Formula; Functional; Remark; Result
amorphous Si0.78La0.22O0.81N0.72; r2SCAN+rVV10; "a learned potential made the glass; this method failed its lab check; its conductivities tend to be low"; "Allen-Feldman thermal conductivity at room temperature 0.806 W/(m·K); thermal diffusivity D at room temperature 0.415 mm²/s"
amorphous Al18.18O63.64Zr18.18; r2SCAN; a learned potential made the glass; "static permittivity relative to vacuum, εr(ω → 0) 15.85; optical dielectric constant 3.96"
amorphous Al0.62Si0.3Ba0.08O0.91N0.47; r2SCAN+rVV10; a learned potential made the glass; "electronic contribution to the dielectric constant 3.17; static dielectric constant κ 9.26"
amorphous Ge50Se25Te25; r2SCAN+rVV10; a learned potential made the glass; "isochoric specific heat capacity from harmonic phonons at 500 K 0.279 kJ/(kg K); isochoric specific heat capacity from harmonic phonons at 600 K 0.281 kJ/(kg K)"
amorphous Ga14Se64Te22; r2SCAN+rVV10; a learned potential made the glass; "isochoric specific heat capacity from harmonic phonons at 500 K 0.278 kJ/(kg K); isochoric specific heat capacity from harmonic phonons at 600 K 0.279 kJ/(kg K)"
amorphous Hf0.39Zr0.36La0.25O0.94N0.62; r2SCAN+rVV10; a learned potential made the glass; "isochoric specific heat capacity from harmonic phonons at 500 K 0.360 kJ/(kg K); isochoric specific heat capacity from harmonic phonons at 600 K 0.370 kJ/(kg K)"
amorphous Ge40S21Te21Se18; r2SCAN+rVV10; a learned potential made the glass; "electronic contribution to the dielectric constant 10.3; static dielectric constant κ 18.9"
amorphous Al42Te58 oxide; r2SCAN+rVV10; a learned potential made the glass; "mean Born effective charge of aluminum 3.03 e; mean Born effective charge of oxygen -1.95 e; mean Born effective charge of tellurium 3.83 e"